Simulation summary

| Crystal | Space group | Method | Calculated energy gap [eV] |
|---|---|---|---|
| SrMn2F6 | No. 12 | HSE06 | 4.83 |